Calculated properties

the gas-phase reaction AlEt2Cl → AlHEtCl + C2H4 was studied in r2SCAN-D4//PBE0-D3(BJ) (remark: not checked against measurements), where its reaction enthalpy at 298 K equals 131.4 kJ/mol. the gas-phase ion-pair formation e⁻ + RuOF2 → RuF2⁺ + O⁻ + e⁻ was studied in B2GP-PLYP-D3(BJ)//ωB97X-D3(BJ) (remark: not checked against measurements), where its thermochemical threshold energy at 0 K equals 13.46 eV.